Calculated properties

When tetragonal Li2SrCeF8 (I-4, No. 82) is calculated with r2SCAN, the average partial charge on lithium by Bader partitioning is 0.92 e, the average partial charge on strontium by Bader partitioning is 1.73 e, the average partial charge on cerium by Bader partitioning is 2.69 e and the average partial charge on fluorine by Bader partitioning is -0.78 e.